At the DFT-r2SCAN level, Ba3MgGe2O8 (space group P-3, No. 147) shows a formation energy of -2.7 eV atom⁻¹.
According to DFT-r2SCAN, ordered BeSiAs0.5P1.5 (space group C2, No. 5) has a formation energy of -0.4 eV atom⁻¹.
At the r2SCAN+U level, Ni17Ga6O26 (space group P1, No. 1) shows a formation energy of -1.5 eV atom⁻¹.
According to DFT-r2SCAN, Ni25Si9 (space group P-3, No. 147) has a formation energy of -0.4 eV atom⁻¹.
At the DFT-r2SCAN level, Nb5AlSb3 (space group P63/mcm) shows a formation energy of -0.2 eV atom⁻¹.
According to DFT-r2SCAN, Ni5Pd4 (space group I4/mmm) has a formation energy of 0.0 eV atom⁻¹.
In experiments on GeSe (Pnma), the formation enthalpy is -50.3 kJ/mol, or -0.26066 eV/atom (298.15 K). At the r2SCAN+D4 level, germanium(II) selenide (GeSe) (space group P-3m1, No. 164) shows a formation energy of -0.2 eV atom⁻¹.
At the PBE0 level, Li10BaLa4Al4SiO20 (space group Cm, No. 8) shows a formation energy of -2.8 eV atom⁻¹.
According to DFT-r2SCAN, Ti2MoBe (space group P4/mmm, No. 123) has a formation energy of -0.1 eV atom⁻¹.
At the r2SCAN+rVV10 level, Cs4AuI3 (space group Im-3m, No. 229) shows a formation energy of -1.4 eV atom⁻¹.
According to DFT-r2SCAN, Ti5Ni2Cd2 (space group I4/mmm) has a formation energy of -0.2 eV atom⁻¹.
According to DFT-r2SCAN, UZr3C4 (space group Cmmm, No. 65) has a formation energy of -0.8 eV atom⁻¹.
At the r2SCAN+rVV10 level, AgGa15O16F16 (space group P2) shows a formation energy of -2.4 eV atom⁻¹.
According to r2SCAN+rVV10, Cu7S4 (space group Pnma, No. 62) has a formation energy of -0.2 eV atom⁻¹.
At the DFT-r2SCAN level, Co2NiGe6 (space group Immm, No. 71) shows a formation energy of -0.1 eV atom⁻¹.
At the r2SCAN+rVV10 level, LiBaMgGaSiN4 (space group P42, No. 77) shows a formation energy of -1.1 eV atom⁻¹.
At the DFT-r2SCAN level, SrPb6Cu2Se2S6 (space group P1, No. 1) shows a formation energy of -0.8 eV atom⁻¹.
At the DFT-r2SCAN level, LiScRuTe (space group F-43m) shows a formation energy of -0.3 eV atom⁻¹.
According to r2SCAN+rVV10, hafnium diantimonide (HfSb2) (space group P4/nmm, No. 129) has a formation energy of -0.4 eV atom⁻¹.
At the r2SCAN+U level, Sc7W3O20 (space group P2, No. 3) (ISPIN = 1) shows a formation energy of -3.2 eV atom⁻¹.
According to HSEsol, KCd26Se26I (space group F-43m, No. 216) has a formation energy of -0.7 eV atom⁻¹.
At the DFT-r2SCAN level, CsPaSc2As2Te2 (space group R-3m, No. 166) shows a formation energy of -1.4 eV atom⁻¹.
In the lab, WTe2 (Pmn21) shows a formation enthalpy of -38 kJ/mol (single crystal, 298.15 K, fluorine combustion calorimetry). At the r2SCAN+rVV10 level, WTe2 (space group R3m) shows a formation energy of -0.1 eV atom⁻¹.
According to r2SCAN+rVV10, Ca3La2Ni7 (space group P-3m1, No. 164) has a formation energy of 0.0 eV atom⁻¹.